Calculated properties

intermetallic WTa$_2$Al [P4$_2$/mmc] | r2SCAN | cell volume per atom 16.6 Å^3/atom
intermetallic MgScCu$_2$ [Fm-3m] | r2SCAN | a-axis lattice constant 6.347 Å | volumetric mass density 5.100 g cm⁻³ | mean nearest-neighbour (NN) spacing 2.748 Å
intermetallic Co$_5$Pd [P-3m1], at 15 GPa | HSE06 | cell volume per atom 11.4 Å^3/atom
barium palladium oxide (Ba$_2$PdO$_4$) [Cmmm] | WC | isotropic shear modulus μ (Hill approximation) 35.67 GPa | VRH-averaged elastic modulus E 94.10 GPa | Voigt-Reuss-Hill Poisson ratio ν$_{VRH}$ 0.319 | longitudinal wave velocity of the polycrystalline aggregate 4.949 km/s | transverse acoustic velocity v$_T$ in polycrystalline form 2.551 km/s | Debye temperature from elastic wave velocities 317.2 K
Ag2BrCl [Cmmm], on the lattice of Na2BrCl | r2SCAN | ε(0) 8.1
Ba$_5$Se$_4$Te [Immm] | PBEsol | cell volume per atom 36.4 Å^3/atom
MoSi [P213] | PBEsol | electron-phonon coupling parameter 0.908 | electron MFP at room temperature 1.680 nm
Ga$_5$P$_3$AsSb [R3m] | PET-MAD-S 1.6 (machine-learned potential) | cell volume per atom 22.3 Å^3/atom